DFT results

crystal	case	method	smallest bond length between N of the adsorbate and Rh of the surface [Å]	longest nitrogen-hydrogen bond length in the adsorbate [Å]	N–N bond distance in the adsorbate [Å]
NH₂NH* on Cl-precovered Rh(111), 6.0 Cl nm⁻²	surface cell area 1.01 nm²	rev-vdW-DF2	2.06	1.04	1.44